First-principles data

At the r2SCAN+rVV10 level, the reaction O-H* + O-Hf(OMe)3* → (O)2Hf(OMe)2* + MeOH (later ligand exchange; following O-H* + Hf(OMe)4 → O-Hf(OMe)3* + MeOH; the grafted Hf is bonded to one O and two OH of the surface) on amorphous SiO2 with 4.1 OH per nm² (1.45 nm² cell) (remark: this method missed its lab check on barriers; one patch of a glass that a learned potential made) shows a forward activation energy of 0.19 eV, an energy barrier of the reverse surface reaction, from adsorbed products of 0.35 eV and an energetic span δE, max(E_j − E_i) with state j after state i, desorption included of 0.74 eV.
At the transition-state theory on r2SCAN+rVV10 level, the reaction Si-H + H2 → Si-H + H2 of one molecule with one Si-H bond in hydrogenated amorphous silicon carbon nitride (SiCN:H) with 39 at.% H (model composition Si36N22C28H54) (cleavage of one 1.46 Å bond chosen for a low-lying product, between an attacked Si bonded to 1 H and 3 N and a leaving H bonded to 1 Si) (remark: not checked against measurements; the glass is a bond-switching model; other bonds change too; may be several orders of magnitude too high; no tunnelling or back reaction) shows a log10(k/s⁻¹) at 25 °C, with the molecule already next to the bond of -38.8 and a base-10 logarithm of the per-bond reaction rate in s⁻¹ under equilibrium with the gas phase (p = 1 bar, T = 25 °C) of -44.0.
At the transition-state theory on optB88-vdW//r2SCAN+rVV10 level, tetrakis(tert-butoxo)hafnium adsorbed on a full inhibitor layer of butanethiol (bound by BuSH → C4H9S* + ½ H2; 5.7 per nm²) on bare Ru(0001) (1.57 nm² cell, gas at 10 Pa) (remark: not checked against measurements; with estimated vibrations) shows a log₁₀ of the equilibrium fractional surface coverage of the undissociated molecule at 250 °C, reactions excluded of -7.5.
According to optB88-vdW//rev-vdW-DF2, cyclo[CH(O)CHCH2CHCHCH]_ad + O_ad → cyclo[CCH(O)CHCHCHCH2]_ad + OH_ad on the (211) surface of Rh (remark: not checked against measurements) has a surface reaction energy ΔE, each adsorbate in its own cell of -0.31 eV.